Simulation summary

BaMg2O3 (Immm) by r2SCAN+U ΔSCF => Stokes shift ΔS for Ce³⁺ ions 0.18 eV
Ca4MgAl2Si3O14 (P1), site: Ca1 by r2SCAN+U ΔSCF => Stokes shift ΔS for Ce³⁺ ions 0.32 eV